According to WC, LiRhPtBi (F$\bar{4}$3m) (at a pressure of 9 GPa) (remark: doubtful: the average over energy may be far from the value at the Fermi level itself, and can even change the other way) has a density of states N(E) averaged over approximately E$_F$ ± 0.2 eV of 0.866 states/eV per atom.
At the DFT (PBE) level, Ta$_5$CO$_4$ (R$\bar{3}$m) (at a pressure of 3 GPa) shows an atomic volume of 11.0 Å^3/atom.
Experimentally, Mg2Ge (Fm-3m) at ambient pressure has a = 6.39 Å. Experimentally, Mg2Ge (antifluorite, Fm-3m) at ambient pressure has a density of 3.08 g/cm³. At the r2SCAN meta-GGA level, antifluorite Mg2Ge (Fm-3m) (at 3 GPa) shows a cell length a of 6.253 Å, a density of 3.295 g/cm3, a nearest-neighbor distance averaged over all atoms of 2.707 Å, a minimum first-shell distance around Mg of 2.707 Å, a maximum first-shell Mg–neighbour separation r$_{max}$ of 2.707 Å and a (V − V$_0$)/V$_0$ of -4.754 %.
According to r2SCAN meta-GGA, Sc$_2$InAlO$_6$ (R3) (at a pressure of 4 GPa) has a frequency of the lowest Γ-point optical mode (negative values denote imaginary frequencies) of 176.5 cm⁻¹, an average high-frequency dielectric constant of 4.077, a zero-frequency electronic refractive index (directional average) of 2.019 and a n$_e$ − n$_o$ of -0.057.
At the DFT (PBEsol) level, Pb2HfSnO6 (I4/m) (at 8 GPa) shows an atomic volume of 13.0 Å^3/atom.
At the PET-MAD-S 1.6 (machine-learned potential) level, RbSr$_2$AsI$_2$ (P$\bar{6}$m2) shows an atomic volume of 39.4 Å^3/atom.
At the PBE0 level, Hf$_3$SnO$_8$ (P$\bar{4}$3m) shows a theoretical E$_g$^dir of 6.237 eV.
At the r2SCAN meta-GGA level, Ba$_2$ZrSnO$_6$ (P4/mmm) (remark: doubtful) shows a direction-averaged hole mass m$_h$ (harmonic mean) of 1.395 mₑ.
At the DFT (PBE) level, hcp chromium shows a density of states N(E) averaged over approximately E$_F$ ± 0.2 eV of 1.579 states/eV per atom and a mean magnitude of the group velocity on the Fermi surface of 3.125 10⁵ m/s.
According to DFT (PBE), CoIrAl2 (Pmma) has a theoretical E$_g$ of 0.00 eV.
At the r2SCAN+rVV10 level, Sn3C4Si3 (P1) shows a density of states N(E) averaged over approximately E$_F$ ± 0.2 eV of 0.226 states/eV per atom.
At the rVV10 level, CoNiGeSi (P2$_1$) shows a density of states N(E) averaged over approximately E$_F$ ± 0.2 eV of 0.475 states/eV per atom.
According to MACE-MPA-0 (machine-learned potential), Y$_3$AlO$_6$ (Cm) (remark: without LO-TO splitting) has a highest optical phonon frequency at Γ of 750 cm⁻¹.
According to PBE0, CdZn$_2$S$_3$ (P3m1) (-2.4% equibiaxial strain in (0001)) has a theoretical E$_g$^dir of 3.080 eV.
At the PW91 level, PbCdS$_2$ (P3m1) shows a theoretical E$_g$^dir of 1.871 eV.
At the DFT (PBEsol) level, Fe$_3$CoNi (Fmm2) (-2.4% equibiaxial strain in (100)) shows an atomic volume of 10.8 Å^3/atom.
According to PET-OMat-S (machine-learned potential), ordered GaTe$_{0.5}$S$_{0.5}$ (R$\bar{3}$m) has an atomic volume of 22.3 Å^3/atom.
At the WC level, thiogallate-type cadmium thioaluminate (remark: doubtful) shows a direction-averaged hole mass m$_h$ (harmonic mean) of 2.086 mₑ.
According to DFT (PBEsol), WRu$_3$O$_8$ (Cmmm) has a density of states N(E) averaged over approximately E$_F$ ± 0.4 eV of 0.483 states/eV per atom.
At the PBE+D3(BJ) level, In$_3$GaSe$_3$S (P3m1) (+1.5% equibiaxial strain in (0001)) (remark: without LO-TO splitting) shows a highest optical phonon frequency at Γ of 265 cm⁻¹.
At the PBE+D3(BJ) level, SnSTe (P$\bar{6}$m2) shows a heat of formation of -0.11 eV/atom.
At the DFT-LDA level, Ti$_2$IrPtSi$_4$ (Pm) (+3% equibiaxial strain in (100)) shows a density of states N(E) averaged over approximately E$_F$ ± 0.2 eV of 0.521 states/eV per atom, a strain energy per atom of 22.35 meV atom⁻¹ and a mean biaxial stress (tension positive) of 8.120 GPa.
According to DFT (PBE), CoAgCu2 (C2/m) has a minimum first-shell distance around Co of 2.579 Å and a maximum first-shell Co–neighbour separation r$_{max}$ of 2.710 Å.
According to DFT (PBEsol), LaCu$_2$ (P6/mmm) (remark: without LO-TO splitting) has a highest optical phonon frequency at Γ of 193 cm⁻¹.